DFT results

| Compound | Case | Functional | Remark | Result |
|---|---|---|---|---|
| substrate-free Hf$_{0.5}$Zr$_{0.5}$O$_2$ film 3 cation layers thick, cut parallel to the (011) plane of the antipolar Pbca crystal | Miller indices referred to a 10.0 × 5.2 × 5.1 Å cell, alternating Hf and Zr planes, clean surface | LDA on r2SCAN+rVV10 geometries | not checked against measurements; the film left that phase as it relaxed, and what it became depends on the search | slab energy in excess of the bulk crystal divided by the total area of both surfaces 1.665 J/m2; total energy relative to the bulk m-phase (P21/c) 1291.9 meV per cation; absolute electrostatic potential energy difference between the vacuum regions on either side of the slab 0.58 eV |
| isolated slab with 5 metal-atom layers built from bulk ferroelectric Pca21 ZrO$_2$ in the (111) orientation | [001] polar axis, 1×2 in-plane cell, 3 OH⁻ per 92 Å² cell bound to the positive side, each balanced by one H⁺ bound to the negative side | PBEsol on r2SCAN+rVV10 geometries | not checked against measurements; includes the effect of the field from its faces' net charge | slab energy in excess of the bulk crystal and free H$_2$O at 0 K, divided by the total area of both surfaces 0.832 J/m2; E$_{form}$ from bulk monoclinic P21/c and free molecular H$_2$O at 0 K 289.9 meV per cation; E$_{ads}$ per charge pair put on the faces of the bare film by taking up H$_2$O (negative if favourable) -1.748 eV |
| isolated slab with 6 metal-atom layers built from bulk ferroelectric Pca21 HfO$_2$ in the (001) orientation | polar c axis, 2 F⁻ adsorbed on the positive surface and 2 O replaced by F on the negative surface per 26 Å² cell, faces labeled by the as-cut polarization | PBEsol on r2SCAN+rVV10 geometries | not checked against measurements; the film left that phase as it relaxed, and what it became depends on the search | surface excess energy per unit area, averaged over the top and bottom surfaces and referenced to the crystal and free HF and H$_2$O at 0 K -0.151 J/m2; energy measured from bulk monoclinic (P21/c) and reservoirs of free HF and H$_2$O at 0 K 18.7 meV per cation; E$_{vac}$(P+ face) − E$_{vac}$(P− face) 0.00 eV |